Calculated properties

With SevenNet-l3i5 (machine-learned potential), we obtain for Th$_4$AsP$_3$Te$_4$ (I$\bar{4}$2m, #121) (remark: doubtful: the cell and its end members may not have kept one structure) an energy relative to the composition-weighted average of ThAsTe and ThPTe in their P4/nmm forms of -2.631 meV atom⁻¹.